At the PBE level, ScGa2Al3N6 in C2/m (remark: doubtful) shows an electron effective mass m* of 0.64 m0.